Simulation summary

- fluorinated monoclinic HfO2(-111), with 18.3 F per nm², reaction Hf* + F* + Hhfac(g) → Hf(hfac)* + HF(g) at a top Hf atom (originally bonded to already come out onto the surface, 6.3 Å from its site, and has 6 F), in a rebuilt form of the surface, 1.31 nm² cell: r²SCAN+rVV10 (remark: not checked against measurements; the surface has many rebuilt forms, and lower ones may exist; the surface is metastable, as it has a lower form) reaction energy of the ligand's uptake -0.51 eV
- surface site with coordination number 5 on α-AlF3(01-12), reaction AlH* + F* + H2(g) → AlH2* + HF(g) at a top Al atom (originally bonded to 5 F), 1.92 nm² cell: HSE06-D3(BJ)//r²SCAN+rVV10 (remark: not checked against measurements; a state may be metastable) reaction energy of the ligand's uptake 2.06 eV
- a-Al2O3 with 7.2 F/nm², reaction Al* + F* + CH3OH(g) → Al(OCH3)* + HF(g) at a top Al atom (originally bonded to 2 O and 2 F), 1.11 nm² cell: HSE06-D3(BJ)//r²SCAN+rVV10 (remark: not checked against measurements; one patch of a glass that a learned potential made; the surface is metastable, as it has a lower form) reaction energy of the ligand's uptake 0.02 eV
- (100) facet of HfF4, reaction HfI* + F* + SiI4(g) → HfI2* + SiFI3(g) at a top Hf atom (originally bonded to 6 F), 1.52 nm² cell: rev-vdW-DF2//r²SCAN+rVV10 (remark: not checked against measurements; a state may be metastable) reaction energy of the ligand's uptake 0.09 eV
- clean m-HfO2(-111), reaction Hf(OCH3)* + CH3OH(g) → Hf(OCH3)2* + H* (on O) at a top Hf atom (originally bonded to 6 O), 1.31 nm² cell: HSE06-D3(BJ)//r²SCAN+rVV10 (remark: not checked against measurements) reaction energy of the ligand's uptake -1.57 eV